First-principles data

1. ordered In$_{0.25}$Ga$_{0.25}$Al$_{0.5}$P [R3m], uniaxial strain ε = -1.5% along [0001]: DFT (PBEsol) a-axis lattice constant 3.945 Å, unit cell dimension c 76.05 Å, density 3.522 g/cc, mean distance to the closest neighbouring atom 2.365 Å, minimum first-shell coordination distance d$_{min}$ of Al 2.336 Å, distance from Al to its farthest first-shell neighbor 2.389 Å
2. SnSe2, sheet: DFT (PBEsol) average in-plane Young's modulus Y$_{2D}$ 61.02 N/m
3. ordered NbS$_{1.5}$Se$_{0.25}$Te$_{0.25}$ [P3m1], using the Mo$_4$S$_6$SeTe cell parameters: PBE+D3(BJ) mean distance to the closest neighbouring atom 2.485 Å, ⟨d$_{NN}$⟩ (Nb site, 6-fold coordination) 2.512 Å
4. BiAlPAs [Pmm2]: DFT (PBE) volume 28 A^3/atom